Within B3LYP-D4/C-PCM with 12 explicit outer waters, Ni(HO2)(H2O)5⁺ (aq) (octahedral, triplet, ligand bound by 1 O, protonated at O; ligand, in any protonation state: peroxide) is found to have a mean Ni–O_ligand bond distance of 2.042 Å, an average Ni–O distance to the coordinated water molecules of 2.112 Å, a number of solute–H···OH₂ hydrogen bonds to the outer waters of 10 and a number of hydrogen bonds accepted from outer-sphere water molecules of 5.